Calculated properties

At the HSE06 level, the (100) surface plane of tetragonal Ta₄Rh₅ (space group No. 139) (12.6-Å-thick slab) shows a work function of 4.35 eV.
At the HSE12s level, Ni substituting for Cr (site 3 of 4) in TlCr3Se5 (space group P-1) (1 in 12) shows a density of states within about 0.4 eV of the Fermi level of 0.142 states/eV per atom, a spin polarisation near the Fermi level of 70.00 %, a net spin moment of the cell of 34 μB and a largest spin moment on one atom of 3.243 μB.
At the HSEsol+SOC level, hexagonal Ti₆CuSe₂ (space group No. 189) shows a density of states within about 0.4 eV of the Fermi level of 0.422 states/eV per atom.
According to HSE06, a neutral bismuth-on-phosphorus antisite defect (BiP) in tetragonal Ba₄PBiO (space group No. 107) (supercell size: 35 atoms, reference: pure elements) (remark: doubtful: it includes the strain energy of another functional's geometry) has a formation energy of -0.09 eV.
According to r2SCAN, triclinic AlSi₆CGe₆ (space group No. 1) (two dopants in close proximity) has a lattice constant a of 8.487 Å, a lattice constant b of 8.529 Å, a lattice constant c of 8.606 Å and a shortest distance between the two Al atoms of 3.446 Å.
According to r2SCAN, silver replacing bismuth (AgBi) in tetragonal Pt₅GaBi (space group No. 123) (1-in-4 replacement) has a substitution energy of 0.93 eV.
At the HSE06+D3(BJ) level, monoclinic IrSnS₄ (space group No. 12) shows a theoretical band gap of 0.00 eV.
According to GFN1-xTB (tight binding), orthorhombic Ag₂ZnI₄ (space group No. 31) has a theoretical widest gap near the Fermi level of 2.951 eV and a theoretical gap between filled and empty levels of 2.951 eV.
At the optPBE-vdW level, the (100) surface of YAgSSe (space group P21) (12.5 Å film) shows an ionization potential of 5.50 eV.
According to r2SCAN, a thin (110)-oriented layer of MgY₂Sc (thickness ~7 Å, Cd replacing the outermost Mg atoms) has a density of states within about 0.2 eV of the Fermi level of 1.615 states/eV per atom.
According to HSE06, a neutral interstitial nitrogen atom (Nᵢ) in tetragonal La₂IrRh₃Ga₄ (space group No. 115) (supercell size: 30 atoms, reference: pure elements) (remark: doubtful: it includes the strain energy of another functional's geometry) has a formation energy of 0.38 eV.
At the PET-OMAD-S (machine-learned potential) level, Hf4GaSnN2 (space group P-6m2) shows a lowest optical phonon at the zone centre (negative if imaginary) of 51.62 cm⁻¹.
At the LDA level, orthorhombic Si₂Se (space group No. 63) shows a volume of 21.8 Å³ per atom.
At the HSE06 level, tetragonal MnAuZn₂ (space group No. 119) (remark: doubtful: it includes the strain energy of another functional's geometry) shows a formation energy of -0.20 eV per atom.
According to r2SCAN, the (0001) surface plane of hexagonal Ag₃Zn₃In (space group No. 176) (7.0-Å-thick slab) has a theoretical band gap of 0.00 eV.
At the r2SCAN level, a neutral Ga-on-P antisite (site 3 of 6) in In2Ga2P3As (space group Pm) (32-atom cell) shows a mean outward shift of the defect site's first shell of neighbours of 0.066 Å and a largest shift of a host atom of 0.110 Å.